PBEsol gives Fe2Pd2Al in R-3m, rhombohedral (same cell size and shape as Fe2Co2Al) a near-Fermi-level density of states (DOS, window half-width ≈ 0.2 eV) of 0.852 states/eV per atom, a spin polarization around the Fermi energy of -50.15 % and a highest spin moment of any atom of 2.160 Bohr magnetons.